SevenNet-0+D3(BJ) (machine-learned potential) run on Rb2NaNbO4 in I-42m finished: ΔHf = -2.14 eV/atom
HSE run on trigonal Cl1 Eu2 H3 in P-3m1, trigonal, (0001) biaxial strain, ε∥ = +2.4%, ε⊥ = 0 finished: largest local spin magnetic moment μ_spin = 6.719 μ_B, mean in-plane normal stress in the tension-positive convention = 2.522 GPa
HISS run on rhombohedral C1 Cr2 Sn1 in R3m, rhombohedral finished: calculated bandgap = 0.00 eV
r2SCAN+D3(BJ) run on triclinic C14H20MnN2O10 in P-1, triclinic finished: magnetic moment = 0.11 μB per atom
HSE run on tetragonal Cl5 Cs2 In1 in P4/mmm, tetragonal (remark: doubtful) finished: hole effective mass (harmonic mean over directions) = 1.899 mₑ
PET-MAD-S 1.6 (machine-learned potential) run on hexagonal C2 Cd1 Zn1 Zr4 in P-6m2, hexagonal finished: ΔHf = -0.65 eV/atom
r2SCAN+rVV10 run on tetragonal Ir2 Lu1 Ti2 in I4/mmm, tetragonal finished: ΔHf = -0.86 eV/atom
HSE run on tetragonal Ni4 Pd3 in I4/mmm, tetragonal, fixed Ni4Ag3 cell finished: calculated bandgap = 0.00 eV
r²SCAN run on cubic F6 Ga1 Mo1 in Fm-3m, cubic finished: calculated density = 3.802 g/cm^3, avg. NN distance rNN = 1.907 angstrom, cell length a = 7.876 angstrom, average Ga-site bond length (6 nearest neighbors) = 1.886 angstrom
rVV10 run on rhombohedral carbonyl sulfide in R3m, rhombohedral, external pressure of 3 GPa finished: volume = 16.7 Å³/atom
GGA-PBEsol run on rhombohedral Cr1 Hf1 N4 Ti2 in R3m, rhombohedral, external pressure of 2 GPa finished: magnetic moment = 0.25 μB per atom
GGA-PBEsol run on monoclinic Ni1 Se4 W1 in P2/c, monoclinic, +0.75% [100] uniaxial strain finished: volume = 18.5 Å³/atom